1. stannite copper zinc silicon selenide, carriers: electrons: a thermal average over PBEsol's bands (fitted to HSE06's, with spin-orbit coupling) electron conductivity effective mass (HSE06) 0.160 m_e
2. monoclinic cesium copper oxide (Cs3Cu5O4) [P21]: Boltzmann equation in r2SCAN+U coherence fraction κ_C/κ_L at 300 K (r2SCAN+U, BTE) 39.79 %, ratio of maximum to minimum directional lattice thermal conductivity at 300 K from the Boltzmann transport equation with r2SCAN+U 1.57, lattice thermal conductivity along the least conductive direction at 300 K (BTE, r2SCAN+U) 0.34 W/(m·K), mean relative phonon linewidth at 300 K (BTE, r2SCAN+U) 4.53 %, isotropically averaged lattice contribution to the thermal conductivity at 300 K (DFT+U, r2SCAN functional) 0.45 W/(m·K)
3. triclinic magnesium cadmium selenide (Mg3Cd5Se16) [P1], temperature: 600, bands: hse06, carriers: holes, doping: 19: phonons at Γ and the response to a field (r2SCAN+rVV10) AMSET input static dielectric constant ε_0 13.1, effective polar-mode energy E_po 21 meV
4. Li5Ta3O10 [P-1]: DFT-r2SCAN incompressibility 94 GPa
5. triclinic Sr4NiIn intermetallic [P-1], wavelength: 633, thickness: 10: DFT-r2SCAN CIE 1976 colour parameter b* 2, chroma in the L*a*b* color space 2, solar-weighted absorptance of a planar surface 45 %, T_vis (daylight, 10 nm thick film) 37 %, width of the photon-energy range with indefinite permittivity 0.00 eV, reflectance contrast between polarisations at 633 nm 5 points
6. tetragonal titanium tantalum nitride (Ti4TaN5) [I4/m]: DFT-r2SCAN magnetic moment 0.0 μB/atom
7. GaN [P63mc]: DFT-r2SCAN cell volume per atom 17 Å3/atom
8. cubic Ga4 N3 O1 [P-43m]: r2SCAN, from the optical spectrum conduction-electron plasma energy 4.16 eV
9. cubic Ge1 O3 Tl1(110) surface [Pm-3m]: r2SCAN+rVV10 (remark: perhaps lowered by a distortion) surface formation energy 0.8 J m⁻²
10. triclinic indium vanadium oxide (InV7O18) [P-1]: r2SCAN+U calculated density 3.04 g/cm³, decomposition energy ΔE_d (compound minus competing phases) 3 meV per atom
11. cubic hafnium dodecaboride [Fm-3m]: DFT-r2SCAN shear modulus G 215 GPa, modulus of elasticity 497 GPa
12. tetragonal zinc aluminum telluride (Zn4Al2Te5) [I41/amd], (100) face: r2SCAN+rVV10 surface formation energy 0.6 J m⁻²